DFT results

Q: What does HSE06+SOC give for the Ge0.28125Si0.71875/Ge0.5625Si0.4375 heterojunction, (001) orientation, at the in-plane lattice constant of Si0.75Ge0.25?
A: The conduction band offset (Ge0.5625Si0.4375 relative to Ge0.28125Si0.71875) is 0.127 eV, the valence band offset (Ge0.28125Si0.71875 relative to Ge0.5625Si0.4375) is -0.289 eV, the calculated E_g(Ge0.28125Si0.71875) is 1.016 eV and the calculated E_g(Ge0.5625Si0.4375) is 0.854 eV.

Task: estimate the HSE06+SOC result for the InAs/InP0.4375As0.5625 heterojunction, (001) orientation, at the in-plane lattice constant of InAs.
Answer: conduction band offset (InP0.4375As0.5625 relative to InAs) 0.200 eV, valence band offset (InAs relative to InP0.4375As0.5625) 0.108 eV, calculated E_g(InAs) 0.300 eV and calculated E_g(InP0.4375As0.5625) 0.607 eV

Task: estimate the HSE06+SOC result for Al0.5625Ga0.4375As0.125P0.875/Al0.4375Ga0.5625P on GaP(001).
Answer: conduction band offset (Al0.4375Ga0.5625P relative to Al0.5625Ga0.4375As0.125P0.875) 0.080 eV, valence band offset (Al0.5625Ga0.4375As0.125P0.875 relative to Al0.4375Ga0.5625P) 0.045 eV, calculated E_g(Al0.5625Ga0.4375As0.125P0.875) 2.091 eV and calculated E_g(Al0.4375Ga0.5625P) 2.216 eV

Task: estimate the a dielectric-dependent hybrid+SOC result for the LaLu0.75Al0.25O3/Pb0.5Ba0.5HfO3 heterojunction, (001) orientation, at the in-plane lattice constant of LaInO3 (remark: this method failed a lab check: barrier for electrons).
Answer: conduction band offset (Pb0.5Ba0.5HfO3 relative to LaLu0.75Al0.25O3) -1.809 eV